{"compound": "Na6H2TeS", "space_group": "I-42m", "method": "r²SCAN+rVV10", "theoretical density [g cm⁻³]": 2.60, "atomization energy per atom [eV atom⁻¹]": 2.51}
{"compound": "SnNa2S3", "space_group": "C2/m", "method": "r²SCAN+rVV10", "theoretical density [g cm⁻³]": 3.46, "atomization energy per atom [eV atom⁻¹]": 3.55, "experiment": "SnNa2S3 (α (low-temperature), monoclinic, C2/c): density 3.43 g/cm³ (calculated from X-ray cell)"}
{"compound": "AgLi3Br4", "space_group": "Pm-3m", "method": "r²SCAN+rVV10", "theoretical density [g cm⁻³]": 4.29, "energy above the convex hull of competing phases [meV per atom]": 22, "atomization energy per atom [eV atom⁻¹]": 3.13}
{"compound": "TaCO4", "space_group": "Cmmm", "method": "r²SCAN+D4", "theoretical density [g cm⁻³]": 4.69, "energy above the convex hull of competing phases [meV per atom]": 70}
{"compound": "NbYN2", "space_group": "P6_3/mmc", "method": "r²SCAN+rVV10", "theoretical density [g cm⁻³]": 7.20, "energy above the convex hull of competing phases [meV per atom]": -8, "atomization energy per atom [eV atom⁻¹]": 6.91}
{"compound": "BeAu", "space_group": "Pm-3m", "method": "r²SCAN", "theoretical density [g cm⁻³]": 13.38, "atomization energy per atom [eV atom⁻¹]": 3.71, "electronic density of states at the Fermi level N(E_F) [per eV per atom]": 0.225}
{"compound": "ScY3O6", "space_group": "Ia-3", "method": "r²SCAN", "theoretical density [g cm⁻³]": 4.79, "energy above the convex hull of competing phases [meV per atom]": 29, "atomization energy per atom [eV atom⁻¹]": 7.19}
{"compound": "BaRa3", "space_group": "Pm-3m", "method": "GGA-PBE", "theoretical density [g cm⁻³]": 4.87, "atomization energy per atom [eV atom⁻¹]": 1.46, "electronic density of states at the Fermi level N(E_F) [per eV per atom]": 1.20}
{"compound": "HfGeAs2Te6", "space_group": "Cm", "method": "r²SCAN+rVV10", "theoretical density [g cm⁻³]": 6.43, "energy above the convex hull of competing phases [meV per atom]": 35, "atomization energy per atom [eV atom⁻¹]": 3.48}
{"compound": "ScO(HCO2)", "space_group": "Pmm2", "method": "r²SCAN", "theoretical density [g cm⁻³]": 2.53, "energy above the convex hull of competing phases [meV per atom]": 362, "atomization energy per atom [eV atom⁻¹]": 5.62}
{"compound": "KN3", "space_group": "C2/m", "method": "r²SCAN", "theoretical density [g cm⁻³]": 1.66, "atomization energy per atom [eV atom⁻¹]": 3.97, "experiment": "KN3 (I4/mcm): density 2.04 g/cm³ (293 K)"}
{"compound": "Al2Nb5TiZr4", "space_group": "Pm", "method": "r²SCAN", "theoretical density [g cm⁻³]": 6.62, "energy above the convex hull of competing phases [meV per atom]": 44, "atomization energy per atom [eV atom⁻¹]": 5.72, "electronic density of states at the Fermi level N(E_F) [per eV per atom]": 0.86}
{"compound": "Hg5SbTe4", "space_group": "R3m", "system": "ISPIN = 1", "method": "r²SCAN+rVV10", "theoretical density [g cm⁻³]": 7.89, "atomization energy per atom [eV atom⁻¹]": 1.70, "electronic density of states at the Fermi level N(E_F) [per eV per atom]": 0.294}
{"compound": "LaTcOsGe2", "space_group": "I-4m2", "method": "r²SCAN+rVV10", "theoretical density [g cm⁻³]": 10.07, "energy above the convex hull of competing phases [meV per atom]": 70, "atomization energy per atom [eV atom⁻¹]": 5.99, "electronic density of states at the Fermi level N(E_F) [per eV per atom]": 0.77}
{"compound": "Be2LiNaF6", "space_group": "C2/c", "method": "r²SCAN+rVV10", "theoretical density [g cm⁻³]": 2.80, "energy above the convex hull of competing phases [meV per atom]": -14, "atomization energy per atom [eV atom⁻¹]": 4.98}
{"compound": "LuTlSe2", "space_group": "R-3m", "method": "r²SCAN", "theoretical density [g cm⁻³]": 7.97, "energy above the convex hull of competing phases [meV per atom]": -67, "atomization energy per atom [eV atom⁻¹]": 4.41}
{"compound": "CuLi3", "space_group": "P6_3/mmc", "method": "r²SCAN", "theoretical density [g cm⁻³]": 2.29, "energy above the convex hull of competing phases [meV per atom]": 83, "atomization energy per atom [eV atom⁻¹]": 2.09, "electronic density of states at the Fermi level N(E_F) [per eV per atom]": 0.35}
{"compound": "YHBr", "space_group": "R-3m", "method": "r²SCAN+rVV10", "theoretical density [g cm⁻³]": 4.67, "atomization energy per atom [eV atom⁻¹]": 4.18, "electronic density of states at the Fermi level N(E_F) [per eV per atom]": 0.151}
{"compound": "OsRePrB2", "space_group": "F222", "method": "r²SCAN", "theoretical density [g cm⁻³]": 11.63, "energy above the convex hull of competing phases [meV per atom]": 99, "electronic density of states at the Fermi level N(E_F) [per eV per atom]": 0.54}
{"compound": "WK3OHS4", "space_group": "Pmn2_1", "method": "r²SCAN+rVV10", "theoretical density [g cm⁻³]": 3.06, "energy above the convex hull of competing phases [meV per atom]": -24, "atomization energy per atom [eV atom⁻¹]": 4.18}
{"compound": "YSiB3O8", "space_group": "P2_12_12_1", "method": "LDA", "theoretical density [g cm⁻³]": 3.85}
{"compound": "SnAlLiTe4", "space_group": "I-4", "method": "r²SCAN+rVV10", "theoretical density [g cm⁻³]": 4.76, "energy above the convex hull of competing phases [meV per atom]": 27, "atomization energy per atom [eV atom⁻¹]": 3.22}
{"compound": "Rb2TeSe2", "space_group": "Imm2", "method": "r²SCAN+rVV10", "theoretical density [g cm⁻³]": 4.57, "atomization energy per atom [eV atom⁻¹]": 2.89}
{"compound": "silicon dioxide", "space_group": "I-42d", "method": "r²SCAN", "theoretical density [g cm⁻³]": 2.23, "energy above the convex hull of competing phases [meV per atom]": 6, "atomization energy per atom [eV atom⁻¹]": 6.47, "experiment": "SiO2 (amorphous, fused quartz glass): density 2.2 g/cm³ (293 K); SiO2 (quartz, P3121): cohesive energy 1851 kJ/mol (0 K)"}
{"compound": "PtThSi", "space_group": "P6_3mc", "method": "GGA-PBEsol", "theoretical density [g cm⁻³]": 12.17, "electronic density of states at the Fermi level N(E_F) [per eV per atom]": 0.50}
{"compound": "CaLa3", "space_group": "Pm-3m", "method": "r²SCAN+rVV10", "theoretical density [g cm⁻³]": 5.07, "atomization energy per atom [eV atom⁻¹]": 3.63, "electronic density of states at the Fermi level N(E_F) [per eV per atom]": 1.587}
{"compound": "LuGaGe", "space_group": "Cmcm", "method": "r²SCAN", "theoretical density [g cm⁻³]": 9.03, "energy above the convex hull of competing phases [meV per atom]": 39, "atomization energy per atom [eV atom⁻¹]": 4.26, "electronic density of states at the Fermi level N(E_F) [per eV per atom]": 0.29}
{"compound": "HgKSb", "space_group": "P6_3/mmc", "method": "optB86b-vdW", "theoretical density [g cm⁻³]": 5.90, "energy above the convex hull of competing phases [meV per atom]": -25, "electronic density of states at the Fermi level N(E_F) [per eV per atom]": 0.04}
{"compound": "disodium tellurate", "space_group": "Pbam", "method": "GGA-PBEsol", "theoretical density [g cm⁻³]": 4.47, "experiment": "Na2TeO4 (orthorhombic, Pbcn): density 4.28 g/cm³ (measured density)"}
{"compound": "B2P2O7F2", "space_group": "P2_12_12", "method": "r²SCAN", "theoretical density [g cm⁻³]": 2.27, "energy above the convex hull of competing phases [meV per atom]": 62, "atomization energy per atom [eV atom⁻¹]": 5.64}
{"compound": "SnNaSb", "space_group": "P6_3mc", "method": "optB88-vdW", "theoretical density [g cm⁻³]": 4.40, "electronic density of states at the Fermi level N(E_F) [per eV per atom]": 0.14}
{"compound": "Al2Au2Th", "space_group": "I4/mmm", "method": "r²SCAN", "theoretical density [g cm⁻³]": 11.10, "energy above the convex hull of competing phases [meV per atom]": 27, "atomization energy per atom [eV atom⁻¹]": 4.72, "electronic density of states at the Fermi level N(E_F) [per eV per atom]": 0.39}